Calculated properties

Ir3Li (space group Imm2, orthorhombic) | r²SCAN + Boltzmann transport (remark: this method missed its lab check) | electron-phonon resistivity at 673 K along [100] 21.6 μΩ cm | ρ_b(673 K), phonon-limited 55.4 μΩ cm | electrical resistivity due to phonon scattering at 673 K, current along c 40.7 μΩ cm | directionally averaged electron-phonon resistivity at 673 K 33.7 μΩ cm
C-type yttrium(III) oxide, Ge_Y–N_O center, charge +1, spin 1/2, on the Y site with 6 O at a mean 2.28 Å, about C1 symmetry, nucleus: O with 4 Y at 2.22 to 2.36 Å, 3.16 Å from the atom with the most spin | HSE | ¹⁷O A_iso -5.43 MHz | ¹⁷O anisotropic hfi parameter (A∥ − a)/2 -3.09 MHz | e²qQ/h for ¹⁷O 0.87 MHz | η_Q 0.48 | integrated spin magnetization in the atom's Voronoi volume 0.018 electrons | spin-up minus spin-down s occupation in the atom's PAW sphere 0.001 electrons
amorphous mixed oxide of indium, gallium and zinc in the atomic proportions 3:1:1, Zn atom (neighbours O at 1.91, 1.99 and 2.00 Å; H at 1.62 Å; nearest metal In at 3.01 Å; 1.62 Å from the defect) at an O vacancy with one H 3.9 Å away (charge -1; as H on metal; the missing O was bonded to 2 In and 1 Zn; the metals nearest to the vacant site are Ga at 1.1 Å, Zn at 1.8 Å, Zn at 2.0 Å, In at 3.3 Å and Zn at 3.4 Å) | LAK ΔSCF on r²SCAN geometries (remark: not checked against measurements; a learned potential made the glass; it may ionize in a larger cell; metals trap two of the electrons, and in HSE06 such forms are almost never as stable as charge +1; without the cell's charged background, about 0.2 eV higher per unit of positive charge) | ΔBE(Zn 2p) relative to the Zn mean in the defect-free film -0.08 eV
gas-phase dissociative electron attachment e⁻ + VCl3(OtBu) → VCl3 + OtBu⁻ | B2GP-PLYP-D3(BJ)//ωB97X-D3(BJ) (remark: not checked against measurements) | 0 K thermochemical limit for the reaction 2.03 eV
the aqueous cleavage of the Si-Si bond of Si(SiH3)2F-SiH3 (a cluster model of silicon) by HF2⁻ with NH4⁺, 3 further explicit waters, etchant at 1 mol/L, its parts already together, associative path | ωB97M-V/SMD//B3LYP-D4 (remark: this method missed its lab check) | G_rel of the reactant complex (RC) at 25 °C, with the infinitely separated reactants set to zero 14.0 kJ mol⁻¹ | ΔG(separated reactants → intermediate adduct) at 25 °C 18.4 kJ mol⁻¹ | relative Gibbs energy of TS2 at 25 °C (Si-Si bond cleavage and 2 H transfers, separated reactants = 0) 86.3 kJ mol⁻¹ | relative free energy of the product complex (PC) at 25 °C, with the sum of the isolated reactants set to zero -96.7 kJ mol⁻¹
conversion of adsorbed cyclo[CH(SiH3)CHCHCHCH] into adsorbed Cp (cyclopentadienyl) and adsorbed SiH3 on Si-terminated ZrSi2(021) (axes c < a < b) | rev-vdW-DF2 | r(Si···C) of the scissile bond in the transition structure 2.13 Å | ν‡ (magnitude of the imaginary frequency, fixed slab) 95 cm^-1 | q_ads(TS), net Bader charge -0.75 e | zero-point energy correction to the forward activation energy -0.07 eV
the reaction Ni(dmap)2* → Ni(CH3N(CH3)CH2C(CH3)O)(dmap)* + H* on Al/Ni-terminated NiAl(110) precovered with 1.8 dmap per nm², 1.64 nm² cell, dmap: 1-dimethylamino-2-propoxide | optB88-vdW//rev-vdW-DF2 (remark: the same calculation in rev-vdW-DF2 missed its lab check on clean surfaces' barriers; the barrier may be too high, as the path starts above the reactants' lowest state; the layer rearranges into a higher form than its reference, and a lower one may exist; the search may have missed a lower arrangement of the layer) | activation barrier relative to the adsorbed reactant 1.57 eV | apparent activation energy relative to the gas-phase reactant 0.51 eV
interstitial C at the coincidence interface of Si-terminated CoSi2(111) with Ti(0001), one solute atom per 0.86 nm², matched at 7:12 surface cells, rotated by 10.9°, Ti strained by -2.2% and -2.2% | r²SCAN (remark: not checked against measurements; an idealized interface, with no sites tried inside the Ti; the partner has distorted; it's nearly two separate defects in one place; the fracture surfaces are metastable; the host has moments that may be an artifact; the interface was relaxed in a higher electronic state; the conductor would break within itself first) | free-surface segregation energy from its most stable form, which pushes one Co off its site into an interstice, in bulk CoSi2 (negative if bound) (solute on the Ti fracture surface) -3.94 eV
the reaction Ru(acac)2(CO)2* → Ru(acac)2(CO)* + CO* on Ru(10-15) precovered with 10.6 B per nm², 1.69 nm² cell, acac: acetylacetonate | rev-vdW-DF2 (remark: this method missed its lab check on clean surfaces' barriers; the surface itself rearranges; the search may have missed a lower arrangement of the layer; DFT didn't follow the whole path) | activation barrier relative to the adsorbed reactant 0.77 eV | apparent activation energy relative to the gas-phase reactant -2.11 eV
amorphous Ga-Zn-O with Ga:Zn = 1:2, O atom (bonded to 2 Ga and 2 Zn; 3.49 Å from the defect) at an O vacancy (charge +2; the missing O was bonded to 4 Zn; nearest metals Zn at 1.9 Å, Zn at 2.1 Å, Zn at 2.4 Å, Zn at 3.0 Å and Zn at 3.3 Å) | r²SCAN (remark: such values missed their lab check; a learned potential made the glass) | ¹⁷O NMR quadrupolar coupling parameter C_Q -3.52 MHz | asymmetry parameter η of the electric field gradient tensor 0.24
monoclinic HfO2 (space group P21/c), Sn on Hf's site next to interstitial H, net spin 0 μB at charge -1 and 1 μB at charge -2, in a metastable form at charge -1 | HISS (remark: one charge is never the lowest (negative U); the pair isn't bound at some charges; this method missed its lab check) | double acceptor level (2-/1-) above E_v 5.69 eV | double acceptor level (2-/1-) below E_c 0.89 eV
vanadium aluminum carbide (space group P6_3/mmc, hexagonal), migration of the B interstitial, in the fastest direction, within the (001) plane | RPBE + harmonic transition-state theory on rescaled r²SCAN geometries and vibrations (remark: not checked against measurements; most of the impurity would be trapped at vacancies, so a measured diffusivity would be lower) | log10 diffusivity (m²/s, T = 100 °C) -16.2 | log10 diffusivity (m²/s, T = 400 °C) -12.0 | log10 diffusivity (m²/s, T = 800 °C) -10.1 | activation energy for diffusion from the Arrhenius slope at 400 °C 0.70 eV | common logarithm of the diffusion frequency factor D₀ in m²/s at 400 °C -6.8
carbon (space group Fd-3m, cubic), Ag_C defect, charge -2, spin 1/2, about Cs symmetry | r²SCAN on HSE06 geometries | summed spin population Σρ(Ag) 0.21 electrons | summed spin population Σρ(C) 0.79 electrons
SiHCl3 adsorbed on Si-terminated MnP-type RhSi(011) (axes b < a < c) precovered with 12.6 Si per nm², 1.58 nm² cell | r²SCAN+rVV10//rev-vdW-DF2 (remark: the same calculation in rev-vdW-DF2 missed its lab check on clean surfaces; the search may have missed a lower arrangement of the layer) | adsorption energy E_ads (negative = bound) -0.45 eV
nitrogen dangling bond with three Ga neighbours plus an added F atom, near the interface of a HfO2 on GaN(0001) stack, 1.2 Å into the GaN from interface 2, the N face, (000-1), of GaN against HfO2 | r²SCAN (remark: one site in one model; the site was built around H, so may be tight; a lower structure may be missing; the passivant doesn't stay bonded at the defect; the defect moves or rebonds away from this site; its depth differs with its charge; not checked against measurements) | F binding energy E_b (free-atom reference, positive if bound, E_F at GaN midgap) 3.40 eV | fluorine binding energy referenced to the isolated atom in the n-type limit (Fermi energy at the CBM of GaN, positive if favorable) 4.58 eV
gaseous PH(NH2), name: amidohydridophosphorus | binary-encounter-Bethe (BEB) theory on G0W0 levels//ωB97X-D3(BJ) (remark: this method missed its lab check; a structure keeps a stray imaginary mode) | maximum total electron-impact ionization cross section 7.24 Å²
boron nitride (space group F-43m, cubic), N PKA, bonded to 4 B, 184-atom cell at 0 K, kicked along [0.75 0.4 1], 54° from pointing at a bonded neighbour, on a line that passes 0.9 Å from the N atom 2.4 Å ahead | r²SCAN molecular dynamics (remark: not checked against measurements; from the kinematics of one head-on collision with a free atom) | threshold H ion energy for any lasting displacement damage 124 eV | threshold He ion energy for any lasting displacement damage 45.0 eV | threshold B ion energy for any lasting displacement damage 31.6 eV | threshold F ion energy for any lasting displacement damage 31.8 eV | threshold Ar ion energy for any lasting displacement damage 40.5 eV | threshold As ion energy for any lasting displacement damage 58.6 eV
bare GaP(110), etch step *Ga + *PH2 + HBr(g) → *Ga-Br + PH3(g) (HBr turning PH2 into PH3; once the site has reacted with 2 HBr), 1.25 nm² cell | r²SCAN+rVV10 (remark: not checked against measurements; a higher saddle may lie on the way; the saddle covers only a later part of the step; the saddle covers only part of the step) | E_a,rev (from the adsorbed products) 0.71 eV
amorphous mixed oxide of indium, gallium and zinc in the atomic proportions 1:3:2, O atom (bonded to 1 In, 2 Ga and 1 Zn; 3.93 Å from the defect) at interstitial H (charge -1; as H on metal; nearest metals Ga at 1.6 Å, Zn at 1.8 Å, Ga at 3.1 Å, In at 3.2 Å and Ga at 3.3 Å) | r²SCAN (remark: not checked against measurements; a learned potential made the glass; usually not the lowest form at this charge; without the cell's charged background, about 0.2 eV higher per unit of positive charge; with the core hole its sign may differ) | initial-state contribution to the O 1s binding energy shift from the average over O atoms in the defect-free film -0.17 eV | O 1s binding energy shift without final-state effects, relative to the same atom in the absence of the defect -0.13 eV
rearranged configuration of F- and NH-bearing amorphous Si3N4, one impact of a neutral 35 eV Ar atom, incident along the normal, aimed at a point 0.1 Å from the highest Si atom, on a line that passes 0.69 Å from F 0.6 Å above the top and 0.10 Å from Si 0.8 Å below the top, slab at 0 K | r²SCAN molecular dynamics (remark: the total energy wasn't well conserved; one trajectory, not a mean; a learned potential made the glass) | final kinetic energy of the remaining atoms after 548 fs 6.65 eV | net potential energy gained by the end of the 548 fs simulation 7.02 eV | energy lost to the surrounding solid (modeled as damping) by the end of the simulation at 548 fs 18.57 eV
cadmium telluride, Ru_Cd defect | DD-RSH-CAM (remark: a charge may not be stable) | maximum stable charge state, q_max 2 e
2-cation-layer free-standing (100) slab of α-PbO2-structured SnO2 (Pbcn), indexed on a 4.7 × 5.7 × 5.2 Å cell, bare | r²SCAN+rVV10 (remark: not checked against measurements) | specific surface energy (mean of both faces) 2.04 J m-2 | excess energy over the rutile-type (P42/mnm) bulk crystal 1951.0 meV per cation | parent-crystal energy referenced to the bulk P42/mnm rutile phase 41.3 meV per cation | absolute value of the vacuum-level discontinuity across the film 0.00 eV
reaction Cu(P(CH3)3)(acac)* → Cu(CH3C(O)CHC(CH2)O)(P(CH3)3)* + H* on Al-terminated θ-CuAl2(001) precovered with 5.5 C2H5 per nm², 1.83 nm² cell, acac: acetylacetonate | rev-vdW-DF2 (remark: this method missed its lab check on clean surfaces' barriers; the surface itself rearranges; an adsorbed state may be short-lived; it may split as it lands; the layer rearranges into a higher form than its reference, and a lower one may exist) | activation barrier relative to the adsorbed reactant 1.57 eV
O_i near the a-HfO2/a-In3GaZn2O8 interface, 0.5 Å into the amorphous In3GaZn2O8 from interface 2, bonded to 1 Hf + 1 O + 2 Zn at charge 0, bonded to 2 Hf + 1 Zn at charge -2 | HSE (remark: one site in one model; a metastable level; the glass itself may hold the carrier; includes a wider rearrangement of the stack; the defect moves or rebonds away from this site; this method missed its lab check; includes rebonding) | offset ΔQ of the potential energy minima in the configuration coordinate diagram, 0/-1 25.4 amu^½ Å